First-principles data

C7H4OBr2 in P21/m, #11 by r²SCAN+rVV10 → C 2p PDOS per atom integrated over occupied states 2.7, barycentre of the filled part of the C 2p band referenced to the valence band edge Ev -5.62 eV, H 1s PDOS per atom integrated over occupied states 0.7, barycentre of the filled part of the H 1s band referenced to the valence band edge Ev -5.99 eV, O 2p PDOS per atom integrated over occupied states 4.6, barycentre of the filled part of the O 2p band referenced to the valence band edge Ev -3.32 eV